First-principles data

When $\mathrm{Vac_{In}}$[0] (site 4 of 5) in As$_{3}$GaIn$_{5}$Sb$_{3}$ in P3m1, no. 156 (36-atom cell, from the pure elements) is calculated with SevenNet-l3i5+D3(BJ) (machine-learned potential), the formation energy is 2.15 eV.

When $\mathrm{Vac_{Ca}}$[0] (site 1 of 2) in As$_{4}$Ca$_{3}$Pd$_{2}$ in C2/m, no. 12 (36-atom cell, from the pure elements) is calculated with r2SCAN+SOC (remark: doubtful: it includes the strain energy of another functional's geometry), the formation energy is 3.58 eV.

We ran MS-PBEl on $\mathrm{Vac_{In}}$[0] (site 5 of 7) in ordered In$_{0.875}$Ga$_{0.125}$P$_{0.875}$Sb$_{0.125}$ in Cm, no. 8 (32-atom cell, from the pure elements) (remark: doubtful: it includes the strain energy of another functional's geometry) and found that its formation energy is 3.54 eV.

We ran r²SCAN on $\mathrm{Ga_{Sc}}$[0] in Al$_{2}$Ga$_{3}$N$_{6}$Sc in P$\bar{4}$m2, no. 115 (48-atom cell, from the pure elements) and found that its formation energy is 2.06 eV.

We ran HSE on a neutral Sc-on-Zn antisite in ScHfZn2 in P4/mmm (32-atom cell, from the pure elements) (remark: doubtful: it includes the strain energy of another functional's geometry) and found that its formation energy is 1.98 eV.

When $\mathrm{Sn_{i}}$[0] in GaNiSn in F$\bar{4}$3m, no. 216 (24-atom cell, from the pure elements) is calculated with LDA (remark: doubtful: it includes the strain energy of another functional's geometry), the formation energy is 2.26 eV.

We ran GGA-PBEsol on a neutral P vacancy (site 4 of 8) in In3Ga2Al3P8 in Pm (32-atom cell, from the pure elements) (remark: doubtful) and found that its formation energy is 2.43 eV.

When $\mathrm{Vac_{As}}$[0] in As$_{2}$La$_{6}$P$_{3}$S in C2/m, no. 12 (36-atom cell, from the pure elements) is calculated with GGA-PBEsol, the formation energy is 3.30 eV.

We ran PET-OMat-S (machine-learned potential) on $\mathrm{Zn_{Se}}$[0] (next to 4 Zn) in ordered Hg$_{0.5}$Zn$_{0.5}$Se$_{0.75}$Te$_{0.25}$ in P$\bar{4}$m2, no. 115 (32-atom cell, from the pure elements) and found that its formation energy is 3.29 eV.

We ran r2SCAN+rVV10 on $\mathrm{As_{In}}$[0] (site 2 of 4) in ordered In$_{0.5}$Ga$_{0.5}$P$_{0.25}$As$_{0.75}$ in Pm, no. 6 (32-atom cell, from the pure elements) and found that its formation energy is 2.03 eV.

When $\mathrm{Vac_{O}}$[0] (site 3 of 3) in B$_{2}$O$_{5}$SrZn in C2, no. 5 (27-atom cell, from the pure elements) is calculated with r²SCAN, the formation energy is 5.38 eV.

When $\mathrm{La_{In}}$[0] in CaIn$_{2}$LaRh$_{4}$ in P$\bar{6}$m2, no. 187 (32-atom cell, from the pure elements) is calculated with r²SCAN, the formation energy is -0.74 eV.